{"formula": "tetragonal SnAlMg₄", "sg": "P4/mmm, no. 123", "xc": "PET-MAD-S 1.6 (machine-learned potential)", "lowest zone-centre optic mode frequency (negative when imaginary) [cm-1]": 100.0}